Computed values

Q: What does PBE0 give for the (100) surface of NaScZn4N4 in P2/m (5.8 Å film)?
A: The calculated VBM–CBM gap is 2.55 eV.